Calculated properties

HSEsol run on Pb2Mn2S3Te (Pm) finished: calculated smallest direct gap = 2.147 eV, largest spin moment on one atom = 4.377 μB
DFT-HSE06 run on YInAl2N4 (I-4), (001) in-plane biaxial strain of +3% finished: calculated smallest direct gap = 3.122 eV, energy relative to the unstrained cell = 7.941 meV/atom, mean in-plane stress, positive in tension = 2.947 GPa